Simulation summary

| crystal | symmetry | system | functional | remark | result |
|---|---|---|---|---|---|
| MgNiSi2 (100) surface | P21/m | - | BEEF-vdW, on RPBE's structures | - | BEEF-vdW hydrogen adsorption energy E_ads -0.07 eV; E_ads of CO (BEEF-vdW) -0.89 eV; BEEF-vdW adsorption energy difference E_ads(H) − E_ads(CO) 0.82 eV |
| Sc2Hf3N5 | C2/m | (31-2) surface, slab: large | BEEF-vdW, on RPBE's structures | - | BEEF-vdW hydrogen adsorption energy E_ads -0.38 eV |
| Zr2Se (0001) surface | P63/mmc | slab: large | BEEF-vdW, on RPBE's structures | - | BEEF-vdW hydrogen adsorption energy E_ads -0.89 eV |
| LiHfNi4 (100) surface | F-43m | - | BEEF-vdW, on RPBE's structures | - | BEEF-vdW hydrogen adsorption energy E_ads -0.59 eV; BEEF-vdW chlorine adsorption energy E_ads -1.99 eV; E_ads(H) − E_ads(Cl) (BEEF-vdW) 1.40 eV |
| HfNi2Si3 (114) surface | I4/mmm | - | BEEF-vdW, on RPBE's structures | - | BEEF-vdW hydrogen adsorption energy E_ads -0.67 eV |
| Fe4Pt | I4/m | (100) surface | BEEF-vdW, on RPBE's structures | - | BEEF-vdW hydrogen adsorption energy E_ads -0.39 eV; BEEF-vdW nitrogen adsorption energy E_ads -0.48 eV; E_ads(H) − E_ads(N) (BEEF-vdW) 0.09 eV |
| Nb3AlC2 (10-10) surface | P63/mmc | - | BEEF-vdW, on RPBE's structures | - | BEEF-vdW hydrogen adsorption energy E_ads -0.51 eV; E_ads of OH (BEEF-vdW) -1.18 eV; BEEF-vdW adsorption energy difference E_ads(H) − E_ads(OH) 0.67 eV |
| Nb3Mo3SnSi | R3 | (10-11) surface | BEEF-vdW, on RPBE's structures | - | BEEF-vdW hydrogen adsorption energy E_ads -0.89 eV |
| Cu19Sn16 | P1 | (01-1) surface | BEEF-vdW, on RPBE's structures | - | BEEF-vdW hydrogen adsorption energy E_ads 0.07 eV |
| Pt2GaSi2 (10-10) surface | P63/mmc | - | BEEF-vdW, on RPBE's structures | - | BEEF-vdW hydrogen adsorption energy E_ads -0.39 eV; E_ads of CO (BEEF-vdW) -0.47 eV; BEEF-vdW adsorption energy difference E_ads(H) − E_ads(CO) 0.09 eV |
| Cu2SiSe3 (100) surface | Imm2 | - | BEEF-vdW, on RPBE's structures | - | BEEF-vdW hydrogen adsorption energy E_ads -0.35 eV |
| SrNi2Sb2 (103) surface | I4/mmm | - | BEEF-vdW, on RPBE's structures | - | BEEF-vdW hydrogen adsorption energy E_ads 0.30 eV; BEEF-vdW sulfur adsorption energy E_ads -1.11 eV; E_ads(H) − E_ads(S) (BEEF-vdW) 1.41 eV |
| Hf2TaSi2 (001) surface | P4/mbm | slab: large | BEEF-vdW, on RPBE's structures | - | BEEF-vdW hydrogen adsorption energy E_ads -1.02 eV |
| Hf3Ni4As4 (100) surface | Pm | - | BEEF-vdW, on RPBE's structures | - | BEEF-vdW hydrogen adsorption energy E_ads -0.74 eV; BEEF-vdW chlorine adsorption energy E_ads -2.97 eV; E_ads(H) − E_ads(Cl) (BEEF-vdW) 2.23 eV |
| ScFeGe (11-21) surface | P-62m | - | BEEF-vdW, on RPBE's structures | - | BEEF-vdW hydrogen adsorption energy E_ads -0.86 eV; BEEF-vdW nitrogen adsorption energy E_ads -1.38 eV; E_ads(H) − E_ads(N) (BEEF-vdW) 0.52 eV |
| Hf3ZrO (4-2-23) surface | R-3 | slab: large | BEEF-vdW, on RPBE's structures | - | BEEF-vdW hydrogen adsorption energy E_ads -1.15 eV |
| Cu3AsSe4 (110) surface | P-43m | - | BEEF-vdW, on RPBE's structures | - | BEEF-vdW hydrogen adsorption energy E_ads -0.07 eV; E_ads of CO (BEEF-vdW) -0.52 eV; BEEF-vdW adsorption energy difference E_ads(H) − E_ads(CO) 0.45 eV |
| IrB2 (110) surface | Pmmn | - | BEEF-vdW, on RPBE's structures | - | BEEF-vdW hydrogen adsorption energy E_ads -0.60 eV; E_ads of CO (BEEF-vdW) -1.19 eV; BEEF-vdW adsorption energy difference E_ads(H) − E_ads(CO) 0.59 eV |
| KCr4O8 (100) surface | I4/m | - | BEEF-vdW, on RPBE's structures | - | BEEF-vdW hydrogen adsorption energy E_ads -1.13 eV; BEEF-vdW oxygen adsorption energy E_ads 0.97 eV; E_ads(H) − E_ads(O) (BEEF-vdW) -2.09 eV |
| full-Heusler Co2FeAl (110) surface | - | slab: large | BEEF-vdW, on RPBE's structures | - | BEEF-vdW hydrogen adsorption energy E_ads -0.59 eV; BEEF-vdW sulfur adsorption energy E_ads -2.44 eV; E_ads(H) − E_ads(S) (BEEF-vdW) 1.85 eV |
| Sc4HfN5 (31-2) surface | C2/m | slab: large | BEEF-vdW, on RPBE's structures | - | BEEF-vdW hydrogen adsorption energy E_ads 0.15 eV |
| Ti2SiC (10-10) surface | P63/mmc | slab: large | BEEF-vdW, on RPBE's structures | - | BEEF-vdW hydrogen adsorption energy E_ads 0.00 eV |
| rock-salt ZrC | Fm-3m | (100) surface, slab: large | BEEF-vdW, on RPBE's structures | - | BEEF-vdW hydrogen adsorption energy E_ads -0.47 eV |
| Zr3N2 (01-12) surface | R-3c | - | BEEF-vdW, on RPBE's structures | - | BEEF-vdW hydrogen adsorption energy E_ads -0.98 eV |
| Mn4FeGa (001) surface | C2/m | - | BEEF-vdW, on RPBE's structures | relaxed again to a c axis 8% shorter than its try's | BEEF-vdW hydrogen adsorption energy E_ads -0.30 eV; E_ads of CH3 (BEEF-vdW) 0.57 eV; BEEF-vdW adsorption energy difference E_ads(H) − E_ads(CH3) -0.86 eV |
| Pd5InAs (112) surface | P4/mmm | - | BEEF-vdW, on RPBE's structures | - | BEEF-vdW hydrogen adsorption energy E_ads -0.35 eV; BEEF-vdW oxygen adsorption energy E_ads 1.31 eV; E_ads(H) − E_ads(O) (BEEF-vdW) -1.66 eV |
| Ta4SiTe4 (100) surface | Pbam | - | BEEF-vdW, on RPBE's structures | - | BEEF-vdW hydrogen adsorption energy E_ads 0.83 eV |
| Zr2TiN | R-3m | (10-14) surface, slab: large | BEEF-vdW, on RPBE's structures | - | BEEF-vdW hydrogen adsorption energy E_ads -1.20 eV |
| VCo (110) surface | Pm-3m | - | BEEF-vdW, on RPBE's structures | - | BEEF-vdW hydrogen adsorption energy E_ads -0.56 eV |
| TiMoB2 (001) surface | Amm2 | - | BEEF-vdW, on RPBE's structures | - | BEEF-vdW hydrogen adsorption energy E_ads -0.61 eV; E_ads of CO (BEEF-vdW) -3.52 eV; BEEF-vdW adsorption energy difference E_ads(H) − E_ads(CO) 2.91 eV |
| L12 FePt3 (111) surface | - | - | BEEF-vdW, on RPBE's structures | - | BEEF-vdW hydrogen adsorption energy E_ads -0.26 eV; BEEF-vdW oxygen adsorption energy E_ads 0.74 eV; E_ads(H) − E_ads(O) (BEEF-vdW) -1.01 eV |
| LiRh2Bi (110) surface | Fm-3m | - | BEEF-vdW, on RPBE's structures | - | BEEF-vdW hydrogen adsorption energy E_ads -0.71 eV; E_ads of OOH (BEEF-vdW) 2.86 eV; BEEF-vdW adsorption energy difference E_ads(H) − E_ads(OOH) -3.57 eV |